Compound	Space group	System	Theory	Remark	Result	expt.
Cu3MnTe4	P-43m	-	MACE-MPA-0 (machine-learned potential)	-	longitudinal sound speed in the polycrystalline material 2.615 km s⁻¹; polycrystalline shear wave velocity 1.493 km s⁻¹; Debye temperature from elastic wave velocities 165.5 K	-
(001) Mo3W4 surface	C2/m	5.2 Å thick layer	DFT (r2SCAN)	-	mean NN distance 2.571 angstrom; height difference between the highest and lowest nuclei in the film 4.122 angstrom; shortest interatomic distance 2.563 angstrom	-
(11-20) NiAs-type ScTe surface	-	10.1 Å thick layer	DFT (PBEsol)	-	work function 3.39 eV	-
K2PbSeTe	P2_1/m	-	DFT-LDA	-	reciprocal of the direction-averaged inverse hole effective mass 0.647 m0	-
(100) Cu2MoTi5 surface	I4/mmm	6.7 Å thick layer	DFT (PBEsol)	-	surface energy 2.11 J/m^2	-
Bi2CaSn2	Cmcm	-	DFT (PBEsol)	-	a 4.676 angstrom; b lattice parameter 26.31 angstrom; cell length c 4.622 angstrom; density 8.124 g/cm3; mean NN distance 3.280 angstrom; shortest interatomic distance 3.254 angstrom	-
AgAu4Sr2Zn3	C222	Ni-on-Zn substitution (Ni_Zn) (5-fold site), 1 out of 9	DFT (r2SCAN)	-	density of electronic states g(E) within roughly 0.4 eV on either side of the Fermi level 0.397 states/eV per atom	-
Ga5InS2Te4	Cm	-	HSE06+D3(BJ)	-	calculated electronic band gap 1.58 eV	-
InAl4Sb5	I-4m2	neutral Sb vacancy (site 3 of 3), 30-atom cell, from the pure elements	vdW-DF-C09	doubtful: it includes the strain energy of another functional's geometry	defect formation enthalpy ΔHf 3.33 eV	-
Pd6Ag2Ge	P-62m	neutral Ge-on-Ag antisite, 27-atom cell	hybrid DFT (HSE06)	-	density of electronic states g(E) within roughly 0.4 eV on either side of the Fermi level 0.302 states/eV per atom	-
L12 PdCu3	Pm-3m	-	HISS	-	density of electronic states g(E) within roughly 0.4 eV on either side of the Fermi level 0.226 states/eV per atom	-
YClBr2	C2/m	sheet, 1 layer	HSE06+D3(BJ)	-	electron affinity (EA) 3.01 eV	-
zinc-blende SZn	-	Pt-on-Zn substitution (Pt_Zn), 1 out of 16	PBE0	doubtful: the run may have ended in a false, metastable or unconverged electronic or spin state	calculated width of the largest electronic gap close to EF 1.582 eV; calculated occupied-unoccupied gap 0.000 eV	undoped SZn (cubic, F-43m): band gap = 3.67 eV (298 K)
ordered BaMg0.5Zn1.5Al2	P-4m2	neutral vacant Zn site (Va_Zn) (4-fold site), supercell size: 30 atoms, reference: pure elements	hybrid DFT (HSE06)	doubtful: it includes the strain energy of another functional's geometry	defect formation enthalpy ΔHf 1.73 eV	-
Cu2Mg4Ni	R-3m	Zn-on-Ni substitution (Zn_Ni), 1 out of 4	DFT (r2SCAN)	-	density of electronic states g(E) within roughly 0.4 eV on either side of the Fermi level 0.335 states/eV per atom	-
Al4Co	I4/mmm	Ga-on-Al substitution (Ga_Al) (12-fold site), 1 out of 36	DFT-LDA	doubtful: it includes the strain energy of another functional's geometry	substitution energy E_sub 0.06 eV	-
ordered Hf0.2Zr0.4Ti0.4N	I4mm	-	DFT (PBEsol)	-	K0 275 GPa	-
AlCr3Nb2	R-3m	neutral Nb on the Al site (Nb_Al), supercell of 24 atoms	r2SCAN-L	-	density of electronic states g(E) within roughly 0.4 eV on either side of the Fermi level 0.718 states/eV per atom	-
(100) CaCoIrSi2 surface	I-4m2	5.9 Å thick layer	hybrid DFT (HSE06)	-	density of electronic states g(E) within roughly 0.2 eV on either side of the Fermi level 0.496 states/eV per atom	-
(11-20) KN3 surface	R-3m	6.2 Å thick layer	SCAN+rVV10	-	calculated electronic band gap 4.16 eV	-
(100) ClFRb surface	I4/mmm	7.9 Å thick layer	SevenNet-l3i5 (machine-learned potential)	-	surface energy 0.30 J/m^2	-
Pd4V3	P6/mmm	neutral vanadium on the Pd site (14-fold site), supercell of 28 atoms	hybrid DFT (HSE06)	-	density of electronic states g(E) within roughly 0.4 eV on either side of the Fermi level 0.651 states/eV per atom	-
AgC2O2	P2_1/c	P-on-C substitution (P_C) (site 2 of 2), 6.25% P-doped	sX-LDA	-	calculated occupied-unoccupied gap 1.303 eV; net spin magnetisation per cell 1 Bohr magnetons; maximum local spin moment 0.219 Bohr magnetons	-
Mn2Pd9Zr	P4/mmm	-	DFT (PBEsol)	-	density of electronic states g(E) within roughly 0.4 eV on either side of the Fermi level 0.742 states/eV per atom; spin polarization near the Fermi level 12.07 %; maximum local spin moment 3.875 Bohr magnetons	-